First-principles data

PBEsol gives Hf2SnVO8 (space group Cmm2, No. 35) (remark: without LO-TO splitting) a highest optical phonon frequency at Γ of 778 cm⁻¹.
CHGNet 0.3.0 (machine-learned potential) predicts that Ti4Co7Ni (space group P2/m, No. 10) (at 20 GPa) (remark: without LO-TO splitting) has a highest optical phonon frequency at Γ of 431 cm⁻¹.
HSE06 gives Fe3Zn (space group P4/mmm, No. 123) (remark: without LO-TO splitting) a highest optical phonon frequency at Γ of 256 cm⁻¹.
HSE06 predicts that AlNbO4 (space group Cmmm, No. 65) (remark: without LO-TO splitting) has a highest optical phonon frequency at Γ of 852 cm⁻¹.
HISS+SOC gives L12 TaCo3 (remark: without LO-TO splitting) a highest optical phonon frequency at Γ of 328 cm⁻¹.
r²SCAN gives Mg2LaZn2 (space group I4/mmm, No. 139) (-3% biaxial strain in the (110) plane, other dimensions held) (remark: without LO-TO splitting) a highest optical phonon frequency at Γ of 299 cm⁻¹.
PBEsol predicts that AlInGaBAs4 (space group Pm, No. 6) (at 6 GPa) (remark: without LO-TO splitting) has a highest optical phonon frequency at Γ of 615 cm⁻¹.
r²SCAN predicts that Ir2RhNi (space group I-4m2) (remark: without LO-TO splitting) has a highest optical phonon frequency at Γ of 233 cm⁻¹.